Simulation summary

Mo3WTe8 (Imm2) by r2SCANh => computed E_gap 1.33 eV
TiMoCo3Pt3 (P-4m2) by DFT (PBEsol) => a 3.737 Å, cell parameter along the c axis 7.585 Å, density ρ 14.20 g/cm3, average nearest-neighbor distance 2.615 Å, smallest first-neighbour distance of platinum 2.601 Å, d_max from Pt to its first coordination shell 2.725 Å
PbCd2ZnSe4 (P1), P1 order with 58% unlike pairs by Hartree-Fock => computed E_gap 7.11 eV
Cs3KAg2As2 (Pm), on the lattice of Cs3KAg2P2 by DFT (r2SCAN) => computed E_gap 1.28 eV
Mg2GdNi9 (R-3m) by PET-OMat-S (machine-learned potential) => E_form -0.26 eV/atom
WRuCoAl9 (R3) by DFT (r2SCAN) => DOS within ~0.4 eV of EF 0.304 states/eV per atom, spin polarization around the Fermi energy -44.05 %, largest atomic spin magnetic moment 1.309 μ_B
Ti8AgPdZn2 (I4/mmm), +1% uniaxial strain along [001] by r2SCAN-L => DOS within ~0.4 eV of EF 0.757 states/eV per atom
CuTlSe2 (P-4m2) by DFT (PBEsol) => Voigt–Reuss–Hill shear modulus 18.65 GPa, Hill-averaged Young's modulus 50.39 GPa, C11 86.39 GPa, C12 34.44 GPa, C13 48.86 GPa, C33 69.81 GPa
Cd3MgS2Te2 (Pmm2) by LMBJ (remark: doubtful) => hole effective mass mh* harmonically averaged over directions 0.496 mₑ
Cs6TeSO8F2 (F-43m), -3% biaxial strain in the (111) plane by hybrid DFT (HSE06) => mean atomic volume 24.4 A^3/atom
MgGeAl2In2O8 (Cm) by DFT (r2SCAN) => average distance from the O site to the atoms in its nearest-neighbour shell 2.090 Å
EuCo4P3 (P4/mmm), -2% biaxial strain in the (001) plane by SevenNet-l3i5 (machine-learned potential) => ΔE vs. the undeformed cell 7.295 meV per atom, average in-plane normal stress (+ tensile, − compressive) -4.220 GPa
tetrachlorosilane (SiCl4) (I-43m), at 1.5 GPa by r2SCAN+D3(BJ) => hole effective mass mh* harmonically averaged over directions 1.580 mₑ
Ba2Bi2O7 (C2/m), -2.4% biaxial strain in the (010) plane by GW (G₀W₀@r2SCAN) => computed E_gap 2.96 eV
VAlO3 (P63/mmc) by r2SCAN+rVV10 => largest atomic spin magnetic moment 1.854 μ_B
Ca2Au2Ga3Al (Cm), at 8 GPa by optB86b-vdW => computed E_gap 0.00 eV